The initial uptake of HfI4 after the inhibitor trimethoxy(propyl)silane (100 Pa; a layer with a one-molecule gap in each cell wherever it stays) on bare W(110) against amorphous Si₃N₄ having 4.3 NH₂ and 4.3 NH sites per nm² (under 10 Pa of precursor) was studied in transition-state theory on optB88-vdW//r2SCAN+rVV10 (no better than guessing on published processes) (remark: r2SCAN+rVV10 missed its lab check on sticking probabilities; first steps on ideal surfaces, not a film's selectivity; one patch of a glass that a learned potential made; the slab has a lower form; this approach missed its lab check on selectivity), where its log10 of the W(110)/Si₃N₄ uptake rate ratio at 150 °C equals 0.0.